Simulation summary

compound  case  theory  remark  substitution energy E_sub [eV]
beta1-Ni3Si  Bi atom occupying a Si lattice site (Bi_Si), sublattice concentration 1/8  r²SCAN+rVV10  doubtful: it includes the strain energy of another functional's geometry  3.2